Calculated properties

Within r²SCAN, a neutral Ga-on-Sc antisite (14-fold site) in Sc5Ga2Si [Fmmm] (32-atom cell) is found to have a mean outward relaxation of the nearest neighbours around the defect of -0.022 Å and a maximum host-atom displacement of 0.084 Å. A neutral Ga-on-P antisite (site 1 of 3) in GaAlPSb [P3m1] (48-atom cell) was studied in r²SCAN, where its mean outward relaxation of the nearest neighbours around the defect equals 0.021 Å and its maximum host-atom displacement equals 0.075 Å.